Computed values

Compound	Case	Functional	Remark	Arrhenius E_des for intact molecular desorption at 250 °C [eV]	log10(A_des / s⁻¹) for molecular desorption at 250 °C	log10 of the rate constant for non-dissociative desorption in s⁻¹ at 150 °C	log10 of the rate constant for non-dissociative desorption in s⁻¹ at 250 °C	log10 of the rate constant for non-dissociative desorption in s⁻¹ at 350 °C
adsorbate-free amorphous HfO2	bis(ethylcyclopentadienyl)ruthenium adsorbed on a full inhibitor layer of aniline (bound by aniline → C6H6N* + H*; 1.7 per nm²), A = 1.19 nm² per cell	transition-state theory on r²SCAN+rVV10	not checked against measurements; crowded by its periodic images; one patch of a glass that a learned potential made; with estimated vibrations	0.92	18.2	7.3	9.4	10.8